Computed values

Crystal & Space group & Case & Functional & Remark & Result \\
\hline
rhombohedral BaSeF$_6$(01$\bar{1}$2) & #166 & F-terminated, with 2 F beneath, from the bulk band edges & DFT-r2SCAN & - & IP 7.3 eV \\
orthorhombic Ta$_3$LaO$_9$ & #62 & nitrogen atom occupying an oxygen lattice site, 8d (0.03, 0.03, 0.16), at the defect's most favourable chemical potentials & r2SCAN with HSE06 band edges & - & E$_{form}$ at the VBM (q = +3) -2.82 eV; E$_{form}$ at the VBM (q = +2) -1.89 eV; E$_{form}$ at the VBM (q = 0) 2.37 eV; E$_{form}$ at the VBM (q = -1) 3.77 eV \\
Li4SrP2 & R-3m & interstitial Sr & r2SCAN with HSE06 band edges & further charges may be stable & number of unpaired spins in charge state +2 0.00; number of unpaired spins in charge state +1 1 \\
monoclinic RuAsSe & #4 & missing arsenic atom, at (0.35, 0.63, 0.38), Wyckoff 2a & DFT-HSE06 & - & E(0/-) - E$_{VBM}$ 0.95 eV; E$_{CBM}$ - E(0/-) 0.74 eV \\